{"formula": "AuIn4Pd2Rh", "sg": "R-3m", "xc": "r2SCAN meta-GGA", "ρλ along the worst axis [×10⁻¹⁶ Ω m²]": 11.3}
{"formula": "CuNaS2SeZr", "sg": "Cmcm", "xc": "r2SCAN meta-GGA", "n-type DOS effective mass [m0]": 2.2, "effective density of states in the conduction band at room temperature [cm^-3]": 8.1e+19, "energy distance from the lowest conduction band to the next [eV]": 0.00, "hole mass [m0]": 0.53, "m*_DOS,h [m0]": 1.6, "valence-band effective DOS at room temperature [cm^-3]": 4.9e+19}
{"formula": "Nb2PtS4Se2", "sg": "C2/m", "xc": "r2SCAN+rVV10", "optical dielectric constant (real part, 633 nm)": 12, "optical dielectric constant (imaginary part, 633 nm)": 5.6}
{"formula": "FHg2Rb", "sg": "Cmcm", "xc": "r2SCAN + SOC", "valence-band spin-splitting energy [meV]": 0.00, "coefficient α of the SOC-induced valence-band spin splitting [eV Å]": 0.00, "spin splitting of the conduction band [meV]": 0.00, "conduction-band spin-splitting coefficient α [eV Å]": 0.00}